the gas-phase dissociative electron attachment e⁻ + Pt(MeCp)Me → PtMe + MeCp⁻ was studied in CCSD(T)//ωB97X-D3(BJ) (remark: not checked against measurements; a ground state's spin is unsure), where its minimum energy thermochemically required for the reaction at 0 K equals 1.00 eV.

Within r²SCAN, a-In-Ga-Zn-O (In:Ga:Zn = 1:3:2) containing an F_i defect (site where it relaxes to a fluoride ion in the -1 charge state, F coordinated to Ga (2.00 Å) and In (2.24 Å), Fermi level at the CBM, relative to ½F2) (remark: a learned potential made the glass; not checked against measurements; one site in one model) is found to have an E_f (q = -1) of -3.60 eV.

Sb substituting for one Mo atom at a depth of 4.6 Å in Mo(100) was studied in BEEF-vdW on rescaled rev-vdW-DF2 geometries (remark: the same calculation in rev-vdW-DF2 missed its lab check on pure metals), where its formation energy of substitutional Sb at the Mo site relative to SbH3(g) − 3/2 H2(g) and Mo(s) equals -0.22 eV.

Within ωB97M-V/SMD//B3LYP-D4, the reaction in water in which H2SO5 oxidizes the Si–C bond of Si(OH)F2-CH3 (a molecular model of an organosilicate low-k material) (3 more explicit waters, c(etchant) = 1 mol/L, etchant preassembled, oxidation in multiple steps) (remark: this method missed its lab check) is found to have a ΔG of the reactant complex vs. separated reactants (25 °C) of 19.1 kJ/mol, a Gibbs energy change at 25 °C on going from the separated reactants to transition state 1 (Si-O formation accompanied by 2 H transfers) of 61.5 kJ/mol, a ΔG(INT) vs. separated reactants (adduct, 25 °C) of 61.1 kJ/mol and a Gibbs free energy change from the separated reactants to the product complex at 25 °C of -314.7 kJ/mol.

Within HSE06-D3(BJ)//r2SCAN+rVV10 with a CCSD(T) cluster correction, the etch step (*Si)(*SiH)2SiH + Br(g) → (*Si)(*SiH)2Si• + HBr(g) (Br• taking H) on H/Si(110) at a coverage of one H on every top-layer Si atom (in-plane cell area of 1.25 nm²) (remark: this method missed its lab check on barriers; no saddle was found; semilocal DFT tends to lower or remove radicals' barriers) is found to have a ΔE_overall (maximum of later-state minus earlier-state energy, incl. desorption) of 0.13 eV.

Within r2SCAN+rVV10, the reaction Y* + 3 F* + CO(g) → Y vacancy + YF3(CO)(g) at a top Y atom (originally bonded to 8 F) on YF3(010) (1.66 nm² cell) (remark: not checked against measurements) is found to have an overall reaction energy, normalized per atom removed of 6.02 eV.

Within LAK ΔSCF on r2SCAN geometries, a Ga atom (neighbours O at 1.82, 1.87 and 1.90 Å; H at 1.65 Å; nearest metal In at 3.23 Å; 1.65 Å from the defect) at an O vacancy holding two H (charge +2; as one H on metal and a hydroxyl; the missing O was bonded to 2 In, 1 Ga and 1 Zn; nearest metals Zn at 1.8 Å, Ga at 1.9 Å, In at 2.8 Å, In at 2.8 Å and In at 3.2 Å) in amorphous In-Ga-Zn oxide (In:Ga:Zn = 3:2:1) (remark: not checked against measurements; a learned potential made the glass; without the cell's charged background, about 0.2 eV higher per unit of positive charge) is found to have a Ga 2p core-level shift (CLS) from the mean Ga binding energy in the pristine film of 0.32 eV.

Within binary-encounter-Bethe (BEB) theory on G0W0 levels//ωB97X-D3(BJ), gaseous CoCp(PH3) (name: (cyclopentadienyl)(phosphine)cobalt) (remark: not checked against measurements) is found to have a 8 eV total electron ionisation (EI) cross-section of 0.295 Å², a 10 eV total electron ionisation (EI) cross-section of 1.21 Å², a 12 eV total electron ionisation (EI) cross-section of 2.25 Å², a 15 eV total electron ionisation (EI) cross-section of 4.56 Å², a 20 eV total electron ionisation (EI) cross-section of 8.97 Å² and a 30 eV total electron ionisation (EI) cross-section of 15.4 Å².

Within rev-vdW-DF2, Ca single atom on a free-standing 1H-TaS2 monolayer with a single O-for-S substitution in the top S layer (adsorbed from above) (remark: the same calculation in r2SCAN+rVV10 missed its lab check) is found to have a height relative to the layer mid-plane (negative below) of 2.88 Å.

A Re-on-Si substitution in RuSi [Pm-3m] was studied in optB86b-vdW on r2SCAN geometries (remark: not checked against measurements; may not be converged with the cell's size), where its Re impurity formation energy, referenced to bulk Re and bulk Si equals 3.56 eV.

aqueous Si–C hydrolysis by H2O in SiC or SiCO modeled as a Si(OH)3-CH2SiH3 cluster (neat H₂O, associative path, 6 added explicit H₂O) was studied in r2SCAN-D4/SMD//B3LYP-D4 (remark: this method missed its lab check; the change with temperature is unreliable), where its base-10 logarithm of the per-bond Eyring rate (s⁻¹) in neat water at 80 °C equals -12.3 and its base-10 logarithm of the per-bond Eyring rate (s⁻¹) in neat water at 160 °C equals -9.6.

Mn-for-Si substitution at the CSL interface of tetragonal MoSi2(110) and TiN(111) (N-terminated) (lowest-energy site, one solute atom per 0.71 nm², 4:9 surface unit cell match, twist angle 0.1°, TiN strain 0.9% and 0.6%) was studied in r²SCAN (remark: an idealized interface, with no sites tried inside the TiN), where its shortest Mn–N interatomic distance involving the solute equals 1.98 Å, its shortest Mn–Si interatomic distance involving the solute equals 2.39 Å, its shortest Mn–Mo interatomic distance involving the solute equals 2.72 Å, its Bader charge of the Mn solute equals 0.93 e, its Hirshfeld magnetic moment of the Mn solute equals 3.35 μB and its atomic volume of the Mn solute (Voronoi) equals 12.9 Å³.